First-principles data

At the DFT (r2SCAN) level, a neutral Pd-on-Rh antisite in LaRhPd2Al4 in R-3m (32-atom cell) shows a density of states within about 0.4 eV of the Fermi energy of 0.454 states/eV per atom.

According to PET-OMAD-S (machine-learned potential), monoclinic intermetallic Mg4Pd5Au4 in C2/m, no. 12 has a ΔEf of -0.52 eV/atom.

According to hybrid DFT (HSE06), monoclinic ordered GeS0.5Te0.5 in P2_1/m, no. 11 has a minimum atomic pair distance r_min of 2.371 Å.

According to optPBE-vdW, a (001)-oriented film of calcium ruthenium oxide CaRuO3 (about 8 Å thick, with Se for the outermost O) has a theoretical bandgap energy of 0.00 eV.

According to HISS, the (110) surface plane of orthorhombic Cu2CdSiS2Se2 in Fmm2, no. 42 (11.1 Å film) has a VBM depth below vacuum of 6.64 eV.

At the DFT (LDA) level, the (100) surface plane of orthorhombic GaAl2PSb2 in Imm2, no. 44 (10.5 Å film) shows a CBM depth below vacuum of 4.51 eV.

At the HSE06+D3 level, an atomically thin sheet of rhombohedral cadmium iodide CdI2 in R-3m, no. 166 (2 layers) shows a VBM depth below vacuum of 6.98 eV.

According to HSE06+D3, a sheet of Hf2SnS4Se2 in Cm (2 layers) has a theoretical bandgap energy of 1.41 eV.

At the hybrid DFT (HSE06) level, trigonal intermetallic Rh2Pd7 in P-31m, no. 162 (remark: doubtful: it includes the strain energy of another functional's geometry) shows a ΔEf of 0.06 eV/atom.

At the DFT (r2SCAN) level, the (010) surface plane of orthorhombic Ti2Ni2GeSi in Pmc2_1, no. 26 (21.1 Å film) shows a density of states within about 0.2 eV of the Fermi energy of 0.484 states/eV per atom.

According to DFT-PBEsol, the (10-11) surface plane of trigonal RaAs2O6 in P-31m, no. 162 (13.9 Å film) has a specific surface energy of 0.52 J m-2.

According to DFT-PBEsol, a Sb_S center (next to 1 Be and 3 Zn) in rhombohedral beryllium cadmium zinc sulfide BeCdZn2S4 in R3m, no. 160 (1 in 16) (remark: doubtful: the moment doesn't fit the electron count, so bands are partly filled on this k-mesh) has a net spin magnetisation per cell of 0.556 μ_B and a maximum spin magnetic moment on a single atom of 0.103 μ_B.